{"compound": "NiSi2–Si junction (A orientation, doping density 3 × 10²⁰ cm⁻³, B fraction 3/3 in plane 0)", "method": "DFT-PBEsol", "work of separation [J m-2]": 2.92, "Fermi level depth in the slab's bands [eV]": 0.00}
{"compound": "HfN on 2.1 nm HfO2 and 0.5 nm SiO2, oxygen plane with 2 C and 1 N, second plane with 3 C and 1 vacant", "method": "PBEsol rigid separation", "work of separation [J m-2]": 8.74}
{"compound": "Al- and Ge-decorated (10-12) TB in Ru", "method": "DFT-PBE", "work of separation [J m-2]": 4.69, "GB embrittlement potency [eV per solute]": 0.791, "energy of segregation of the least tightly bound solute [eV]": -1.09, "grain-boundary expansion e_GB [Å]": 0.784}
{"compound": "HKMG stack (WC gate, 1.4 nm HfO2 HK, 0.4 nm SiO2 IL, O plane containing 3 N)", "method": "DFT-PBEsol", "work of separation [J m-2]": 6.99}
{"compound": "HKMG stack (TiC gate, 1.8 nm HfO2 HK, 0.7 nm SiO2 IL, O plane containing 3 C)", "method": "DFT-PBEsol", "work of separation [J m-2]": 8.90}
{"compound": "TiN/HfO2 (2.75 nm)/SiO2 (0.4 nm) gate stack with 1 Sc in the cap plane, 3 vacancies in the oxygen plane, 4 vacancies in the contact plane and 1 C in the second plane", "method": "DFT-PBEsol", "work of separation [J m-2]": 8.62}
{"compound": "Zr3Si5–Si junction (B fraction 1/3 in atomic layer 2, doping density N = 3 × 10²⁰ cm⁻³)", "method": "DFT-PBEsol", "work of separation [J m-2]": 2.99}
{"compound": "TaC-gated stack (high-k: 1.4 nm HfO2, IL: 0.4 nm SiO2) incorporating 2 N (O plane) and 3 Ru (contact plane)", "method": "DFT-PBEsol", "work of separation [J m-2]": 4.73}